Computed values

Q: What does GGA-PBE give for aluminum zinc oxide (Al₂ZnO₄) (No. 160)?
A: The density is 4.316 g/cm3, the avg. NN distance r_NN is 1.914 Å, the cell length a is 3.082 Å, the lattice parameter c is 25.72 Å and the average distance from the Al site to its first coordination shell is 1.936 Å.
In the lab, Al2ZnO4 (gahnite, Fd-3m) shows a density of 4.62 g/cm³ (298 K, specific gravity).

Q: What does DFT-LDA give for Hf2ZrSiO8 (Pmm2)?
A: The density is 8.210 g/cm3, the avg. NN distance r_NN is 1.970 Å, the cell length a is 3.432 Å, the b is 3.443 Å, the lattice parameter c is 10.34 Å and the average of the 4 shortest interatomic distances from the Si site is 1.898 Å.